Compound; Space group; Case; Method; Remark; Result
Ti3Al7; C2/m; -; DFT-HSE06; -; near-Fermi-level density of states (DOS, window half-width ≈ 0.2 eV) 0.355 states/eV per atom
FeLiCs2Cl6; -; (110)-oriented film, ≈14 Å thick, Cl → I substitution at the outermost Cl sites; DFT (LDA); -; "near-Fermi-level density of states (DOS, window half-width ≈ 0.2 eV) 0.676 states/eV per atom; spin polarization near the Fermi level -92.77 %; largest atomic spin magnetic moment 3.759 μ_B"
NiAgBi2; P-3m1; -; r2SCAN+rVV10; -; "near-Fermi-level density of states (DOS, window half-width ≈ 0.2 eV) 0.371 states/eV per atom; average vF 7.419 10⁵ m/s"
InMg2Ca8; Imm2; (100) face, film thickness 8.2 Å; DFT-r2SCAN; -; near-Fermi-level density of states (DOS, window half-width ≈ 0.2 eV) 0.950 states/eV per atom
AgYMg4; Pmma; (001) face, film thickness 22.9 Å; DFT-HSE06; -; near-Fermi-level density of states (DOS, window half-width ≈ 0.2 eV) 0.476 states/eV per atom
Mo2WNb3; Cm; (010) face, film thickness 9.6 Å; r2SCAN+SOC; -; near-Fermi-level density of states (DOS, window half-width ≈ 0.2 eV) 0.991 states/eV per atom
CoSeS; P3m1; ultrathin sheet, 2L; r2SCAN+rVV10; -; near-Fermi-level density of states (DOS, window half-width ≈ 0.2 eV) 0.604 states/eV per atom
Zn2AgBa; R-3m; (11-20) face, film thickness 9.0 Å; DFT-r2SCAN; -; near-Fermi-level density of states (DOS, window half-width ≈ 0.2 eV) 0.613 states/eV per atom
Sc5GeTe4; I4/m; (100) surface, 18.2 Å film; HSE03; -; near-Fermi-level density of states (DOS, window half-width ≈ 0.2 eV) 0.431 states/eV per atom
Y2RhGa3; P63/mmc; (10-10) surface, 14.2 Å film; DFT-HSE06; -; near-Fermi-level density of states (DOS, window half-width ≈ 0.2 eV) 0.350 states/eV per atom
MgPd5Al4; P4/mmm; (110) surface, 8.6 Å film; DFT-r2SCAN; -; near-Fermi-level density of states (DOS, window half-width ≈ 0.2 eV) 0.383 states/eV per atom
Ba3Ca; P-6m2; (11-20) surface, 8.4 Å film; DFT (LDA); doubtful: a label or description may not fit the structure that was computed; near-Fermi-level density of states (DOS, window half-width ≈ 0.2 eV) 1.631 states/eV per atom
Fe2CrV; F-43m; (110) face, film thickness 6.0 Å; SOGGA; doubtful; "near-Fermi-level density of states (DOS, window half-width ≈ 0.2 eV) 1.042 states/eV per atom; spin polarization near the Fermi level -0.02 %; largest atomic spin magnetic moment 2.010 μ_B"
PdTaF6; C2/m; -; HSE06+D3(BJ); -; near-Fermi-level density of states (DOS, window half-width ≈ 0.2 eV) 0.551 states/eV per atom
CrZr2N3; Immm; -; optPBE-vdW; -; "near-Fermi-level density of states (DOS, window half-width ≈ 0.2 eV) 0.309 states/eV per atom; spin polarization near the Fermi level -19.41 %; largest atomic spin magnetic moment 2.514 μ_B"
Au3Pd4Ta2; C2/m; -; DFT-HSE06; -; near-Fermi-level density of states (DOS, window half-width ≈ 0.2 eV) 0.219 states/eV per atom
AlB2-type YB2; -; (10-11) face, film thickness 6.8 Å; SG4; -; near-Fermi-level density of states (DOS, window half-width ≈ 0.2 eV) 0.449 states/eV per atom
NiPd2CoFe4; P4mm; (110) face, film thickness 3.7 Å; DFT-r2SCAN; -; "near-Fermi-level density of states (DOS, window half-width ≈ 0.2 eV) 0.738 states/eV per atom; spin polarization near the Fermi level -65.73 %; largest atomic spin magnetic moment 3.339 μ_B"
Al3Rh; P6_3/mmc; (0001) face, film thickness 15.5 Å; r2SCAN+rVV10; -; near-Fermi-level density of states (DOS, window half-width ≈ 0.2 eV) 0.445 states/eV per atom
Hf3O; P6_322; -; HISS; -; near-Fermi-level density of states (DOS, window half-width ≈ 0.2 eV) 0.359 states/eV per atom
GaMnMoC; P-3m1; (11-20) face, film thickness 5.9 Å; r2SCAN+rVV10; -; "near-Fermi-level density of states (DOS, window half-width ≈ 0.2 eV) 0.559 states/eV per atom; spin polarization near the Fermi level -8.87 %; largest atomic spin magnetic moment 3.121 μ_B"
AuPd4Ca5; P4/mmm; (110) face, film thickness 9.9 Å; DFT-r2SCAN; -; near-Fermi-level density of states (DOS, window half-width ≈ 0.2 eV) 0.339 states/eV per atom
ZnAg5Mg4; -; (110)-oriented film, ≈9 Å thick, Mg → Cd substitution at the outermost Mg sites; DFT-HSE06; doubtful; near-Fermi-level density of states (DOS, window half-width ≈ 0.2 eV) 0.242 states/eV per atom
Co2CaB2N; I4/mmm; (100) face, film thickness 5.1 Å; r2SCAN+rVV10; -; "near-Fermi-level density of states (DOS, window half-width ≈ 0.2 eV) 0.369 states/eV per atom; spin polarization near the Fermi level -13.72 %; largest atomic spin magnetic moment 1.299 μ_B"